According to harmonic transition-state theory on RPBE//rev-vdW-DF2, the reaction Cu(iPr-amd)* → Cu* + iPr-amd* on Al-terminated θ-CuAl2(001) precovered with 2.7 CH3CH(CH2)CH3 per nm² (1.83 nm² cell, iPr-amd: N,N'-diisopropylacetamidinate) (remark: the surface itself rearranges; counts from the reactant's rearranged layer; the search may have missed a lower arrangement of the layer; may be too fast, as any rise to the separated fragments isn't counted) has a log10 of the reactive sticking probability at 300 °C, assuming no blocking by the layer of -2.1.